[r2SCAN+rVV10] Cs2AlOHF5 (No. 12): ΔHf = -2.96 eV per atom
[r²SCAN] Mg3Al2Si3O12 garnet (remark: without LO-TO splitting): highest Γ-point phonon frequency = 1068 cm⁻¹
[r²SCAN] (201) HoScNi surface (No. 62), no spin: surface energy = 1.33 J/m2
[r2SCAN, for one domain at 0 K] Al7BN8 (P3m1): magnitude of d33 along [001] = 4.8 pC/N
[r²SCAN] Re3B (No. 167): elastic shear modulus = 164 GPa, Young's modulus = 427 GPa
[linear response in r2SCAN] Pd6PH2 (Pmma), spin-orbit: if heavy: electron-phonon mass enhancement parameter λ = 0.71
[r²SCAN] PdPS (No. 60): r2SCAN electron-phonon coupling constant λ at a doping of 0.1 holes per atom = 0.35, r2SCAN logarithmically averaged phonon energy ħω_log at a doping of 0.1 holes per atom = 8.3 meV, r2SCAN superconducting transition temperature from anisotropic theory with 0.1 holes per atom = 0.1 K, superconducting Tc at 0.1 holes/atom (r2SCAN) = 0.1 K
[r²SCAN] MgSeO4 (No. 74): conduction-band effective mass = 0.51 mₑ
[an optimally tuned hybrid (PBE-based, with a spin-orbit correction)] CsGaTe2 (No. 15): calculated difference between the minimum direct gap and the fundamental gap with the optimally tuned hybrid functional = 0.36 eV
[r2SCAN+rVV10] (101) TaOsAs surface (No. 62): surface energy = 1.75 J/m2
[r²SCAN] Te2Se (No. 5): elastic shear modulus = 10 GPa, Young's modulus = 25 GPa
[r²SCAN] MgAl2SiO6 (R3), temperature: 300, grain: 20: lattice thermal conductivity along the most conductive direction at room temperature (BTE, r2SCAN) = 24.83 W/mK, isotropic average of the lattice thermal conductivity tensor at room temperature without isotopic disorder (phonon Boltzmann equation, r2SCAN meta-GGA) = 24.42 W/mK, four-phonon scattering fraction for heat-carrying modes at room temperature from the Boltzmann transport equation with r2SCAN = 2.5 %, Λ50 at room temperature (phonon BTE, r2SCAN) = 55.0 nm, lattice thermal conductivity along the a axis at room temperature from the Boltzmann transport equation with r2SCAN = 24.83 W/mK, phonon thermal conductivity along b at room temperature from r²SCAN Boltzmann transport calculations = 24.83 W/mK